Within DFT-r2SCAN, silicon dioxide (Imma) (biaxially strained by +0.8% in the (100) plane) (remark: doubtful) is found to have a hole mass (harmonic mean over directions) of 1.882 m_e.